Mo(111) surface reaction step Al(CH3)2(s) + MoCl5(s) → Al(CH3)2Cl(s) + MoCl4(s), with (s) denoting an adsorbed surface species / optB88-vdW//rev-vdW-DF2 (remark: the same calculation in rev-vdW-DF2 missed its lab check; a lower minimum lies just before the saddle; no saddle was found on the path; further bonds break past the saddle; the top lies below the separated reactants or products) / E_max(proposed path) − ΣE(separately adsorbed reactants) -0.14 eV